Simulation summary

- Cu (copper): PET-MAD-S 1.6 (machine-learned potential) K0 132 GPa; vs observed: bulk modulus = 137.8 GPa
- SnW3Se5Te3 (#156): rVV10 K0 37 GPa
- Fe5Ru4Si3 (Imm2): SevenNet-0 (machine-learned potential) K0 228 GPa
- TaMo (#12): DFT (r2SCAN) K0 237 GPa
- K2MnBr4 (I4/mmm): DFT (PBEsol) (remark: not the ground state) K0 20 GPa
- TiCoNiCu (Pmmm): DFT (PBEsol) K0 207 GPa
- Ga5Sb2AsS3 (Pmm2): PET-OMAD-S (machine-learned potential) K0 36 GPa
- C8H5BrN2O6 (#2): rVV10 K0 14 GPa
- MgCdZn2O4 (#160): DFT (PBEsol) K0 124 GPa
- Cs3KAg2As2 (#6): hybrid DFT (HSE06) K0 17 GPa
- Nb3Ta2Mo2 (#166), cell parameters taken from Nb3Ru2Mo2: DFT (PBEsol) K0 287 GPa
- B2 iron rhodium (#221): DFT (PBEsol) K0 224 GPa
- AsS2 (#205): r²SCAN+D3(BJ) K0 80 GPa
- TaHfW4 (C2/m): PET-MAD-S 1.6 (machine-learned potential) K0 189 GPa
- La5LuSb6 (#12): PET-MAD-S 1.6 (machine-learned potential) K0 49 GPa
- Cs2NiBi2 (#63): PET-OMat-S (machine-learned potential) K0 12 GPa
- 1T-platinum disulfide: r²SCAN+D3(BJ) K0 51 GPa
- In2Al2P3Sb (#8): hybrid DFT (HSE06) K0 70 GPa
- Sr2NiO3Br (#129), cell parameters taken from Sr2NiO3Cl: DFT (PBEsol) K0 92 GPa
- MnRh2Al4 (P4/mmm), on the lattice of MnRh2Cd4: DFT (PBEsol) K0 44 GPa
- AuNi2VS4 (P-42m): PET-OMat-S (machine-learned potential) K0 44 GPa
- WMo3 (#225), pressure: 5 GPa: DFT (PBEsol) K0 312 GPa
- LiC2O2 (C2/m): DFT (PBEsol) K0 42 GPa
- HfRhGa (#189): MACE-MPA-0 (machine-learned potential) K0 156 GPa
- Ru5Mo3 (#123), cell parameters taken from W5Mo3: SevenNet-l3i5 (machine-learned potential) K0 165 GPa
- MnRh2S4 (#227): DFT (r2SCAN) K0 104 GPa
- alpha-cristobalite germanium dioxide: hybrid DFT (HSE06) K0 19 GPa; vs observed: GeO2 (amorphous): bulk modulus = 23.9 GPa
- C6H8B2Se4 (#2): rVV10 K0 12 GPa
- MgZn4O5 (#71): DFT (PBEsol) K0 181 GPa
- La3Pd4Ga4 (#71): PET-OMAD-S (machine-learned potential) (remark: doubtful: it relaxed to a cell whose proportions differ from the given one's by over 8%) K0 86 GPa
- As2SeTe2 (#166), cell parameters taken from Sc2SeTe2: optB88-vdW K0 33 GPa
- Cs2AgSnBr5Cl (#107): DFT (r2SCAN) K0 27 GPa